surface reaction MoO2Cl2(ads) + Si(ads) → MoO2Cl(ads) + SiCl(ads) on Mo(110) bearing 10.7 preadsorbed Si per nm², 1.12 nm² cell
functional: rev-vdW-DF2
remark: the surface itself rearranges
Mo-Cl bond length in the transition state (breaking bond): 2.61 angstrom
length of the forming Cl-Si bond in the transition state: 2.55 angstrom
magnitude of the TS imaginary frequency with the slab atoms held fixed: 98 cm^-1
total net Bader charge of the adsorbed species in the TS geometry: -1.14 e
zero-point energy correction to the forward activation energy: -0.02 eV

the reaction MoO2Cl2* → MoO2Cl* + Cl* on Si-terminated tetragonal MoSi2(112) precovered with 16.9 Si per nm², 1.24 nm² cell
functional: rev-vdW-DF2
remark: the layer has a lower arrangement that the search missed; the surface itself rearranges; counts from the reactant's rearranged layer
Mo-Cl bond length in the transition state (breaking bond): 3.08 angstrom
magnitude of the TS imaginary frequency with the slab atoms held fixed: 68 cm^-1
total net Bader charge of the adsorbed species in the TS geometry: -1.58 e
zero-point energy correction to the forward activation energy: -0.01 eV